Compound & Space group & Functional & Bulk modulus B$_{0}$ [GPa] \\
\hline
Ga2AlAs3 & I-4m2 & AM05 & 68 \\
BiInSb$_{2}$Te$_{6}$ & R3m & DFT-LDA & 41 \\
InGa$_{2}$P$_{2}$Sb & P3m1 & PET-OMAD-S (machine-learned potential) & 61 \\
CsCl-type LiAg & Pm-3m & PET-OMat-S (machine-learned potential) & 39 \\